Simulation summary

1. orthorhombic BH (space group #69): isotropic Eliashberg theory in r²SCAN superconducting temperature by isotropic Eliashberg theory in r2SCAN 0.0 K
2. tetragonal Ra4Ba (space group #87): isotropic Eliashberg theory in r²SCAN superconducting temperature by isotropic Eliashberg theory in r2SCAN 0.0 K
3. tetragonal ordered PtHg0.5Cd0.5 (space group #123): isotropic Eliashberg theory in r²SCAN superconducting temperature by isotropic Eliashberg theory in r2SCAN 0.0 K
4. trigonal LiOs2Be7Si2 (space group #156): isotropic Eliashberg theory in r²SCAN superconducting temperature by isotropic Eliashberg theory in r2SCAN 4.2 K
5. orthorhombic Mg2IrH3 (space group #69): isotropic Eliashberg theory in r²SCAN superconducting temperature by isotropic Eliashberg theory in r2SCAN 0.0 K
6. orthorhombic ThRu2B2 (space group #70): isotropic Eliashberg theory in r²SCAN superconducting temperature by isotropic Eliashberg theory in r2SCAN 0.0 K
7. YNiAsO (space group P4/nmm): isotropic Eliashberg theory in r²SCAN superconducting temperature by isotropic Eliashberg theory in r2SCAN 2.1 K
8. LaTh2 (space group I4/mmm): isotropic Eliashberg theory in r²SCAN superconducting temperature by isotropic Eliashberg theory in r2SCAN 9.6 K